Task: estimate the DFT (PBEsol) result for VNi2Ga (space group Fm-3m).
Answer: RI at 193 nm 1.704

Q: What does DFT-LDA give for B2 RuAl (space group Pm-3m, cubic)?
A: The RI at 193 nm is 2.965 and the k at 193 nm is 1.283.

Q: What does HSE06 hybrid DFT give for Al$_6$AsP$_5$ (space group R3, rhombohedral) (remark: doubtful)?
A: The RI at 193 nm is 2.110.

Q: What does DFT (PBEsol) give for YCu$_4$Ga$_2$ (space group I4/mmm, tetragonal)?
A: The RI at 193 nm is 1.242 and the k at 193 nm is 1.997.

Task: estimate the MN15-L result for PtBiAs (space group P213).
Answer: RI at 193 nm 1.292 and k at 193 nm 2.235

Q: What does r2SCAN meta-GGA give for β-cristobalite-type GeO$_2$ (space group I-42d, tetragonal) (remark: doubtful: two programs disagree under PBEsol)?
A: The RI at 193 nm is 1.934 and the k at 193 nm is 0.532.
Measurements on GeO2 (quartz, P3121) find a refractive index of 1.735.